Simulation summary

According to transition-state theory on r2SCAN+rVV10 (no better than guessing on published processes), the initial uptake of HfCl4 after the inhibitor butylphosphonic acid (100 Pa; a layer with a one-molecule gap in each cell wherever it stays) on clean Cu(111) vs. amorphous TiO$_2$ with 4.1 OH/nm² (precursor supplied at 10 Pa) (remark: this method missed its lab check on sticking probabilities; first steps on ideal surfaces, not a film's selectivity; one patch of a glass that a learned potential made; this approach missed its lab check on selectivity; uptake on Cu(111) is rough; uptake on TiO2 may be too high) has a base-10 logarithm of the uptake rate on Cu(111) relative to TiO$_2$ at 150 °C of -9.8, a base-10 logarithm of the uptake rate on Cu(111) relative to TiO$_2$ at 250 °C of -8.8 and a base-10 logarithm of the uptake rate on Cu(111) relative to TiO$_2$ at 350 °C of -8.1.